DFT results

| crystal | system | method | remark | result |
|---|---|---|---|---|
| non-crystalline HfO2 with 6.7 surface OH groups per square nanometer | reaction [C6H5N]H* + Hf(NMe2)4 → [C6H5N]Hf(NMe2)3* + HNMe2 (Hf(NMe2)4 = tetrakis(dimethylamido)hafnium) at a full inhibitor layer of aniline (bound by aniline + OH* → C6H6N* + H2O; 4.2 per nm²), 1.19 nm² cell, gas at 10 Pa | transition-state theory on rev-vdW-DF2//r2SCAN+rVV10 | not checked against measurements; a higher saddle may lie on the way; an unconfirmed saddle; one patch of a glass that a learned potential made; with estimated vibrations | log10(net TOF / s⁻¹) at 150 °C, without competing reactions -20.8; log10(net TOF / s⁻¹) at 250 °C, without competing reactions -18.0; log10(net TOF / s⁻¹) at 350 °C, without competing reactions -16.1 |
| H + Cd system (two neutral atoms in free space) | lowest electronic state found, classical scattering by the repulsive part of the potential, Cd striking H at rest, by laboratory energy | scalar-relativistic r2SCAN | not checked against measurements | cross-section for nuclear stopping at an energy of 11252 eV 213 eV Å²; cross-section for nuclear stopping at an energy of 33757 eV 311 eV Å²; cross-section for nuclear stopping at an energy of 112522 eV 381 eV Å²; cross-section for nuclear stopping at an energy of 337565 eV 365 eV Å² |
| free-standing monolayer 1H-WSe2 with one W vacancy | in a periodic sheet of 80 atoms | r2SCAN+rVV10 | - | highest filled level relative to the vacuum (upper face) -5.15 eV; lowest empty level relative to the vacuum (upper face) -4.73 eV |
| gaseous Sc(OMe) | name: methoxoscandium | binary-encounter-Bethe (BEB) theory on Hartree-Fock orbitals with an ωB97M-V threshold | not checked against measurements; its ionization threshold is unsure; Hartree-Fock's electronic state may differ from DFT's | total electron impact ionisation cross-section at 8 eV 1.31 Å²; total electron impact ionisation cross-section at 10 eV 2.50 Å²; total electron impact ionisation cross-section at 12 eV 3.37 Å²; total electron impact ionisation cross-section at 15 eV 4.59 Å²; total electron impact ionisation cross-section at 20 eV 6.24 Å²; total electron impact ionisation cross-section at 30 eV 8.24 Å² |
| N_O defect in melt-quenched amorphous InGaZnO4 (quench rate: 3 K/ps) | at an O site originally bonded to Ga at 1.84 Å, In at 2.06 Å, In at 2.12 Å, Fermi level at the conduction band minimum, against ½N2 and ½O2 | HISS | a learned potential made the glass; not checked against measurements, and a related check on crystals missed; one site in one model | formation energy in charge state +1 6.50 eV; formation energy in charge state -1 3.39 eV |
| the gas-phase ion-pair formation e⁻ + CH2FO → HCHO⁺ + F⁻ + e⁻ | parent molecule: fluoromethoxy radical | B2GP-PLYP-D3(BJ)//ωB97X-D3(BJ) | not checked against measurements | reaction threshold energy from thermochemistry at 0 K 9.25 eV |
| dication [Zn(C3H4N2)(H2O)5]²⁺ in water | octahedral, singlet, ligand bound by 1 ring N, protonated at ring N; ligand, in any protonation state: pyrazole | B3LYP-D4/C-PCM with 12 explicit outer waters | - | dav(Zn–N_ring) 2.077 Å; mean Zn–O(H2O) bond length 2.163 Å; number of hydrogen bonds accepted from the solute by outer-shell water molecules 9; number of H-bonds accepted by the solute from the outer waters 2 |
| (31-40)-oriented 180° domain wall in CdSe with the wurtzite structure | an IDB* with a kink every 3½ cells, whose step moves those kinks | HSE06 on r2SCAN+rVV10 geometries | not checked against measurements; small changes of the gap are unreliable | theoretical E_gap (of a single domain, on the supercell's k-mesh) 1.53 eV; theoretical E_gap (with the walls, on the supercell's k-mesh) 1.56 eV; valence-band edge shift with respect to the single domain 0.00 eV; change in conduction band minimum from the single-domain value 0.03 eV |
| gas-phase dissociative ionization e⁻ + nPrNH2 → nPr⁺ (rearranged) + NH2 + 2 e⁻ | parent molecule: propylamine | B2GP-PLYP-D3(BJ)//ωB97X-D3(BJ) | this method's mean absolute error is over its lab check's limit | reaction threshold energy from thermochemistry at 0 K 10.68 eV |
| bare TiN(100) slab | bis(ethylcyclopentadienyl)ruthenium adsorbed on a full inhibitor layer of benzenethiol (bound by PhSH → C6H5S* + ½ H2; 2.8 per nm²), less one molecule per cell,, 1.78 nm² cell | optB88-vdW//r2SCAN+rVV10 | not checked against measurements; its electronic state is in doubt | molecular ΔE_ads (negative for binding) -1.08 eV |
| the gas-phase dissociative electron attachment e⁻ + GaMe → Ga + CH3⁻ | - | r2SCAN-D4//ωB97X-D3(BJ) | not checked against measurements | reaction threshold energy from thermochemistry at 0 K 2.62 eV |
| gas-phase reaction between VCl4 and SiH3 yielding VCl3 and SiH3Cl by abstraction | - | ωB97M-V//ωB97X-D3(BJ) | this method missed its lab check on transition metals' reaction enthalpies | enthalpy of reaction at 298 K -193.5 kJ mol⁻¹; ΔG_rxn (100 °C, 1 bar) -196.5 kJ mol⁻¹; ΔG_rxn (200 °C, 1 bar) -197.0 kJ mol⁻¹; ΔG_rxn (300 °C, 1 bar) -197.5 kJ mol⁻¹; ΔG_rxn (400 °C, 1 bar) -197.9 kJ mol⁻¹ |
| amorphous ternary oxide containing indium and zinc in a mole ratio of 1 to 5 | O atom (bonded to 1 In and 3 Zn at 1.90 to 2.23 Å), defect-free, quenched sample 1 | HSE06 on r2SCAN geometries | such values missed their lab check; a learned potential made the glass | nuclear quadrupole coupling constant C_Q of ¹⁷O -2.55 MHz |
| cleavage of the Si–H bond in SiH(SiH3)2-H (Si cluster model) by aqueous HF2⁻ | 3 further explicit waters, etchant at 1 mol/L, associative path | ωB97M-V/SMD//B3LYP-D4 | this method missed its lab check | relative Gibbs energy of the pre-reactive complex (25 °C, separated reactants as zero) 30.0 kJ mol⁻¹; Gibbs energy change at 25 °C on going from the separated reactants to transition state 1 (Si-F formation accompanied by 2 H transfers) 70.8 kJ mol⁻¹; free energy of the adduct intermediate relative to the isolated reactants at 25 °C 63.9 kJ mol⁻¹; ΔG(TS2, Si–H cleavage + H transfer) vs. separated reactants at 25 °C 76.8 kJ mol⁻¹; G_rel of the product complex (25 °C, reference: infinitely separated reactants) -45.0 kJ mol⁻¹ |
| a single Cu adatom on Ru(0001) with a quarter monolayer of O | - | transition-state theory on r2SCAN+rVV10 | not checked against measurements; the slab's magnetism may be an artefact; the added element's arrangement is assumed | surface-diffusion hop rate per path, lowest-barrier direction, 25 °C 2.1e+08 s⁻¹; surface-diffusion hop rate per path, lowest-barrier direction, 100 °C 1.3e+09 s⁻¹; surface-diffusion hop rate per path, lowest-barrier direction, 250 °C 1.1e+10 s⁻¹; surface-diffusion hop rate per path, lowest-barrier direction, 400 °C 3.6e+10 s⁻¹ |
| amorphous SiO2 surface carrying 4.1 × 10¹⁴ OH/cm² | band of the antisymmetric C-H stretch of CH3 bonded to Si (4 modes per cell) at the reacting site after the step O-H* + SiMe3Cl → O-SiMe2Cl* + CH4, 1.5 nm² cell | GGA-PBEsol | not checked against measurements; one small patch, and a learned potential made the glass; the product may have lower forms | IR intensity per cell with the field normal to the surface 0.3 km/mol |